Calculated properties

HF-induced splitting of SiH(GeH3)(SiH3)-GeH3 (SiGe model cluster) at its Si–Ge bond under aqueous conditions, 3 extra explicit H2O, [etchant] = 1 M, associative pathway; ωB97M-V/SMD//B3LYP-D4 (remark: this method missed its lab check); product complex (PC) electronic energy relative to infinitely separated reactants: -69.2 kJ mol⁻¹